{"compound": "skutterudite-type NiP3", "method": "DFT (r2SCAN)", "ρ_calc [g/cm^3]": 4.25, "energy above the convex hull of competing phases [meV per atom]": -5, "cohesive energy [eV/atom]": 4.04, "electronic density of states at the Fermi level N(E_F) [per eV per atom]": 0.49, "measured": "density = 4.19 g/cm³ (CoAs3 type, 291 K)"}
{"compound": "LiNiSi", "space_group": "Pnma, no. 62", "system": "(011) facet, no spin", "method": "DFT (r2SCAN)", "surface energy [J m⁻²]": 1.1}
{"compound": "Mg3(SeO4)2F2", "space_group": "P21/c", "method": "a calculation of effective masses (r²SCAN on HSE06's structure, without spin-orbit coupling)", "absolute CBM offset between spin channels [eV]": 0.00, "CB to CB+1 separation ΔE at the CBM k-point [eV]": 1.19, "minimum energy spacing between the highest and second-highest valence bands near the band edge [eV]": 0.00, "hole effective mass in the lightest direction [m0]": 7.25, "largest principal effective mass of holes [m0]": 16.81, "energy separation between the VBM and the opposite-spin valence band edge [eV]": 0.00}
{"compound": "La6Ni6P16S", "space_group": "I-43m, no. 217", "method": "DFT (r2SCAN)", "shear modulus [GPa]": 66, "Young modulus [GPa]": 164}
{"compound": "SnSF", "space_group": "P213, no. 198", "method": "DFT (r2SCAN)", "average volume per atom [Å³/atom]": 19}
{"compound": "MgAl2SiAs4", "space_group": "I-42m", "system": "temperature: 300", "method": "DFT (r2SCAN)", "c-axis lattice thermal conductivity at room temperature from the Boltzmann transport equation with r2SCAN [W/mK]": 37.19}
{"compound": "K4ZrTe4", "space_group": "P21/c, no. 14", "method": "DFT (r2SCAN)", "average volume per atom [Å³/atom]": 44}
{"compound": "Na2Li2Cu3Ge2C6", "space_group": "P-3m1", "method": "DFT (PBEsol)", "average volume per atom [Å³/atom]": 14}
{"compound": "V3B7", "space_group": "C2/m, no. 12", "method": "DFT (r2SCAN)", "ρ_calc [g/cm^3]": 4.75, "cohesive energy [eV/atom]": 6.43, "electronic density of states at the Fermi level N(E_F) [per eV per atom]": 0.256}
{"compound": "HfGe2N4", "space_group": "R-3m, no. 166", "method": "HSE06+D3", "calculated band-gap energy [eV]": 2.7}
{"compound": "BaCeN2", "space_group": "P63/mmc, no. 194", "method": "DFT (r2SCAN)", "B_0 [GPa]": 114}
{"compound": "BaNb3O6", "space_group": "P6322", "method": "DFT (r2SCAN)", "formation enthalpy [eV/atom]": -2.8}